DFT results

[SevenNet-l3i5 (machine-learned potential)] lithium bismuthate (LiBiO3) (R-3): formation energy = -1.19 eV per atom